First-principles data

InHfS2 [R-3m]
functional: r²SCAN
optical reflectivity R at 450 nm: 36 %
optical reflectivity R at 550 nm: 26 %
optical reflectivity R at 633 nm: 50 %
optical reflectivity R at 650 nm: 53 %

BaMg5Si3 [Cmcm]
functional: r²SCAN
optical reflectivity R at 450 nm: 55 %
optical reflectivity R at 550 nm: 54 %
optical reflectivity R at 633 nm: 52 %
optical reflectivity R at 650 nm: 51 %

TiCu5Sn2 [P4/mmm]
functional: r²SCAN
optical reflectivity R at 450 nm: 58 %
optical reflectivity R at 550 nm: 59 %
optical reflectivity R at 633 nm: 58 %
optical reflectivity R at 650 nm: 58 %

LaMgInSn [Pmmm]
functional: r²SCAN
optical reflectivity R at 450 nm: 61 %
optical reflectivity R at 550 nm: 66 %
optical reflectivity R at 633 nm: 68 %
optical reflectivity R at 650 nm: 68 %

PuB4 [P4/mbm]
functional: r²SCAN
optical reflectivity R at 450 nm: 41 %
optical reflectivity R at 550 nm: 48 %
optical reflectivity R at 633 nm: 50 %
optical reflectivity R at 650 nm: 50 %

ScAgGa [Imm2]
functional: r²SCAN
optical reflectivity R at 450 nm: 41 %
optical reflectivity R at 550 nm: 49 %
optical reflectivity R at 633 nm: 57 %
optical reflectivity R at 650 nm: 57 %

PtAg4Au3 [C2/m]
functional: r²SCAN
optical reflectivity R at 450 nm: 52 %
optical reflectivity R at 550 nm: 61 %
optical reflectivity R at 633 nm: 69 %
optical reflectivity R at 650 nm: 71 %

PdPtGe4 [Pnc2]
functional: r²SCAN
optical reflectivity R at 450 nm: 56 %
optical reflectivity R at 550 nm: 53 %
optical reflectivity R at 633 nm: 55 %
optical reflectivity R at 650 nm: 56 %

BaIrGa3 [Pm-3m]
functional: r²SCAN
optical reflectivity R at 450 nm: 47 %
optical reflectivity R at 550 nm: 42 %
optical reflectivity R at 633 nm: 44 %
optical reflectivity R at 650 nm: 43 %

YCu4Zn [F-43m]
functional: r²SCAN
optical reflectivity R at 450 nm: 53 %
optical reflectivity R at 550 nm: 65 %
optical reflectivity R at 633 nm: 69 %
optical reflectivity R at 650 nm: 68 %

CuAgSn [F-43m]
functional: r²SCAN
optical reflectivity R at 450 nm: 45 %
optical reflectivity R at 550 nm: 60 %
optical reflectivity R at 633 nm: 86 %
optical reflectivity R at 650 nm: 89 %

RhIr2 [Immm]
functional: r²SCAN
optical reflectivity R at 450 nm: 77 %
optical reflectivity R at 550 nm: 77 %
optical reflectivity R at 633 nm: 77 %
optical reflectivity R at 650 nm: 77 %